Simulation summary

L12 Pt3Sn in Pm-3m, cubic (-1% biaxial strain in the (001) plane) was studied in rev-vdW-DF2, where its density of states within about 0.2 eV of the Fermi level equals 0.320 states/eV per atom, its mean Fermi velocity equals 3.045 10⁵ m/s, its energy relative to the unstrained cell equals 2.426 meV/atom and its mean in-plane stress, positive in tension equals -2.366 GPa.

Within PET-OMat-S (machine-learned potential), tetragonal Ti-Rh-Cu-Al compound TiRhCu2Al8 in P422, tetragonal is found to have a bulk modulus of 98 GPa.